formula; space group; case; functional; remark; result; experiment
AlBN2; R3m; (11-20) surface, 7.1 Å film; HSE06@PBE; -; electron affinity 2.37 eV; -
HfSnS4; Imma; -; MACE-MPA-0 (machine-learned potential); -; "shear modulus (Hill average) 23.74 GPa; Young's modulus (Hill average) 60.04 GPa; highest zone-centre vibration of the computed cell 324.8 cm⁻¹; Poisson's ratio (Hill average) 0.265; longitudinal speed of sound in a polycrystal 3.883 km/s; transverse speed of sound in a polycrystal 2.197 km/s"; -
AsSbSTe2; R3m; sheet, 1-layer; PBE+D3; doubtful; ionization energy 4.73 eV; -
B31 MnP; -; -; PBE; -; net moment 0.70 μB/atom; saturation moment per atom = 0.65 μB (MnP type, saturation magnetisation)
Hf2ZrS6; C2/m; sheet, 1-layer; LDA; -; ionization energy 6.54 eV; -
WTaO4; P-421m; (100) surface, film 5.0 angstroms in thickness; r2SCAN; doubtful: it includes the strain energy of another functional's geometry; surface energy 1.60 J/m2; -
CoAgAl2; P4/mmm; Cu substituting for Ag, under -3% of biaxial strain in the (001) plane (on the ordered crystal's own axes), 1 in 8; PBEsol; -; "density of states within about 0.4 eV of the Fermi level 0.406 states/eV per atom; spin polarisation near the Fermi level 8.66 %; net spin moment of the cell 3.114 μB; largest spin moment on one atom 0.380 μB"; -
Hf3CN2; P2/m; S substituting for N (S_N) (site 1 of 3), 1-in-8 replacement; PBE; -; density of states within about 0.4 eV of the Fermi level 0.265 states/eV per atom; -
awaruite (Ni3Fe); -; neutral H interstitial defect (H_i), 32-site supercell, μ_Fe at the Fe-rich limit; PET-OMat-S (machine-learned potential); -; defect formation energy 0.11 eV; -
CsNbF6; R-3; (11-20) surface, film 8.0 angstroms in thickness; PBEsol; -; "mean distance to the nearest neighbour 2.039 Å; distance between the film's outermost nuclei 6.879 Å; shortest distance between two atoms 1.884 Å"; -
Mo; -; (111) surface, film 5.4 angstroms in thickness; PBEsol; -; surface energy 3.43 J/m2; Mo (bcc, Im-3m): mean surface energy = 2.2 J/m²
Pd4Ni2Ge3; Amm2; -; optB88-vdW; -; density of states within about 0.4 eV of the Fermi level 0.336 states/eV per atom; -
TaNiSi; F-43m; (110) surface, film 9.9 angstroms in thickness; PBEsol; -; surface energy 2.05 J/m2; -
ordered Ta0.5Nb0.5As0.5P0.5; Pc; (010) surface, film 4.8 angstroms in thickness; SevenNet-l3i5 (machine-learned potential); -; surface energy 1.41 J/m2; -
RuAuGe2; Pmn21; (100) surface, film 3.7 angstroms in thickness; LDA; -; computed band gap 0.00 eV; -
Ta4Nb3MoC6; Pm; -; PET-OMat-S (machine-learned potential); -; bulk modulus 264 GPa; -